At the r2SCAN level, Co1 Fe1 Si1 V1 in F4̄3m shows a unscreened plasma energy of free electrons of 1.73 eV, a lowest plasmon of 21.43 eV, an interband onset of 0.50 eV, a sunlight absorbed by an opaque piece of 44 %, a daylight through a 10 nm film of 8 % and a mean interband ε2 from 800 to 2500 nm of 20.